Computed values

individual Zn atom on the (0001) surface of Hf by transition-state theory on RPBE with PBEsol's prefactor (remark: the same calculation in r2SCAN+rVV10 missed its lab check on barriers; the slab's magnetism may be an artefact; only a scale, as the barrier is under 3 kT) → single-path hopping rate in the most favourable direction at 400 °C 1.7e+11 s⁻¹
individual B atom on the (111) surface of Pt by transition-state theory on RPBE with r2SCAN+rVV10's prefactor (remark: the same calculation in r2SCAN+rVV10 missed its lab check on barriers) → single-path hopping rate in the most favourable direction at 25 °C 50000 s⁻¹, single-path hopping rate in the most favourable direction at 100 °C 2.4e+06 s⁻¹, single-path hopping rate in the most favourable direction at 250 °C 2e+08 s⁻¹, single-path hopping rate in the most favourable direction at 400 °C 2.3e+09 s⁻¹